Calculated properties

- Sr2CaSnO (P4/mmm): r²SCAN density ρ 4.528 g/cm3, average nearest-neighbour interatomic distance 2.715 Å, mean Ca–neighbor distance (2 nearest neighbors) 2.460 Å, mean Sr–neighbor distance (2 nearest neighbors) 2.554 Å
- intermetallic PrAuPb (No. 186): GGA-PBEsol density ρ 11.94 g/cm3, average nearest-neighbour interatomic distance 2.942 Å, a 4.796 Å, c-axis lattice parameter 7.607 Å, Pb-site bond length averaged over the 3 nearest neighbours 2.862 Å